Computed values

Task: estimate the HISS result for M'-GdTaO4(0 1 0) surface (5.5 Å thick).
Answer: max. atomic spin moment ms 6.915 Bohr magnetons